Computed values

compound & space group & case & theory & result \\
\hline
In6AlGa3P2As8 & #5 & - & HSE06 & density 5.144 g/cc; nearest-neighbor distance averaged over all atoms 2.522 Å; unit-cell parameter a 5.879 Å; lattice parameter b 29.63 Å; c 5.879 Å; β (conventional cell) 90.13 degrees \\
intermetallic SrMgAg2Ga2 & - & thin film exposing the (10-10) face, ~12 Å thick & PBEsol & unit-cell parameter a 4.483 Å; lattice parameter b 7.382 Å; nearest-neighbor distance averaged over all atoms 2.748 Å; thickness between the outermost atoms 10.33 Å \\